r2SCAN+rVV10 run on Mg2HfN2 (P-3m1) finished: work of adhesion to Mg(0001) (r2SCAN+rVV10) = 1.79 J/m², γ_int with Mg(0001) (r²SCAN+rVV10) = 0.11 J/m², Wad/W_coh with Mg(0001) (r²SCAN+rVV10) = 1.26
r2SCAN+rVV10 run on KYC3 (Pmmn), partner: Mg(0001) finished: work of adhesion to Mg(0001) (r2SCAN+rVV10) = 0.37 J/m², Wad/W_coh with Mg(0001) (r²SCAN+rVV10) = 0.26, γ_int with Mg(0001) (r²SCAN+rVV10) = 0.71 J/m²
r2SCAN+rVV10 run on YNi2Si2 (I4/mmm), partner: Mg(0001) finished: work of adhesion to Mg(0001) (r2SCAN+rVV10) = 2.02 J/m²
r2SCAN+rVV10 run on Sc2InO (P6_3/mmc), partner: Mg(0001) finished: work of adhesion to Mg(0001) (r2SCAN+rVV10) = 1.18 J/m²
r2SCAN+rVV10 run on YZrTe2 (P-3m1), partner: Mg(0001), face: (0 0 1) finished: work of adhesion to Mg(0001) (r2SCAN+rVV10) = 1.86 J/m²
r2SCAN+rVV10 run on Zr6Al2O (Fm-3m), partner: Mg(0001) finished: work of adhesion to Mg(0001) (r2SCAN+rVV10) = 2.50 J/m², Wad/W_coh with Mg(0001) (r²SCAN+rVV10) = 1.77
r2SCAN+rVV10 run on Mg2ZrN2 (P-3m1) finished: work of adhesion to Mg(0001) (r2SCAN+rVV10) = 1.75 J/m², γ_int with Mg(0001) (r²SCAN+rVV10) = 0.06 J/m², Wad/W_coh with Mg(0001) (r²SCAN+rVV10) = 1.23
r2SCAN+rVV10 run on Y2Ti2Cu2O (I4/mmm), partner: Mg(0001) finished: work of adhesion to Mg(0001) (r2SCAN+rVV10) = 1.30 J/m², Wad/W_coh with Mg(0001) (r²SCAN+rVV10) = 0.91, γ_int with Mg(0001) (r²SCAN+rVV10) = 0.65 J/m²
r2SCAN+rVV10 run on NdMg3Pt2 (P6/mmm), partner: Mg(0001) finished: work of adhesion to Mg(0001) (r2SCAN+rVV10) = 1.94 J/m², Wad/W_coh with Mg(0001) (r²SCAN+rVV10) = 1.37
r2SCAN+rVV10 run on NdPtAl2 (Cmcm), partner: Mg(0001), face: (1 1 2) finished: work of adhesion to Mg(0001) (r2SCAN+rVV10) = 1.75 J/m², Wad/W_coh with Mg(0001) (r²SCAN+rVV10) = 1.24, γ_int with Mg(0001) (r²SCAN+rVV10) = 0.55 J/m²